Simulation summary

Al<sub>2</sub>AsGa<sub>4</sub>P<sub>5</sub> in Pmm2, -0.5% uniaxial strain along [010] by PET-OMAD-S (machine-learned potential) => total energy per atom referenced to zero strain 0.184 meV/atom, σ<sub>uniaxial</sub> (tensile > 0) -0.574 GPa
GeSi<sub>5</sub>Ti<sub>2</sub>V in I4mm, on the lattice of VW2GeSi5 by PBEsol => average DOS within approximately ±0.2 eV of the Fermi level 0.650 states/eV per atom
ordered Mg<sub>0.75</sub>Zn<sub>0.25</sub>O in P4/mmm, -2.4% uniaxial strain along [001] by PET-OMat-S (machine-learned potential) => average volume per atom 9.7 Å³ per atom
CoRu<sub>7</sub> in P4/mmm by PBEsol => average DOS within approximately ±0.2 eV of the Fermi level 1.079 states/eV per atom
CNNbTa in P4/mmm, +3% uniaxial strain along [001] by SCAN => average DOS within approximately ±0.2 eV of the Fermi level 0.381 states/eV per atom, avg. Fermi velocity v<sub>F</sub> 8.459 10⁵ m/s, total energy per atom referenced to zero strain 16.98 meV/atom, σ<sub>uniaxial</sub> (tensile > 0) 15.97 GPa
ordered Ge<sub>0.25</sub>Si<sub>0.75</sub>O<sub>2</sub> in Cmmm, +1.5% biaxial strain in the (001) plane by PBE => effective mass of electrons 0.40 m0
V2O5 in Pmm2 by PBE => calculated bandgap 0.00 eV [measured: V2O5 (Pmmn): band gap 2.34 eV]
1T-Se<sub>2</sub>Zr by r2SCAN+rVV10 (remark: doubtful: it includes the strain energy of another functional's geometry) => ΔE<sub>f</sub> -1.57 eV atom⁻¹
Hf3SiO8 in Immm by HSE06@PBE => calculated bandgap 4.61 eV
TaVSe5 in Pm by PBE+D3(BJ) => calculated bandgap 0.27 eV
ordered SnS<sub>0.4</sub>Se<sub>0.6</sub> in R-3m, -3% uniaxial strain along [100] by CHGNet 0.3.0 (machine-learned potential) => average volume per atom 26.6 Å³ per atom
CdHg<sub>5</sub>Te<sub>6</sub> in C2 by PBE => calculated lowest direct band-gap energy E<sub>dir</sub> 0.526 eV
Ge<sub>6</sub>Si<sub>5</sub>Zr in Cm by HSE06 => calculated lowest direct band-gap energy E<sub>dir</sub> 0.599 eV
half-Heusler TiNiGe in F-43m by PW91 => hole effective mass (harmonic mean over directions) 0.878 m0
HfO<sub>4</sub>V in P-4m2, on the lattice of HfSnO4 by PBEsol => highest spin magnetic moment among all atomic sites 1.045 Bohr magnetons
CO<sub>2</sub>Ti<sub>2</sub> in I-4m2, +3% uniaxial strain along [100] by PBE => softest optical mode frequency at q = 0 (negative if unstable) 156.8 cm⁻¹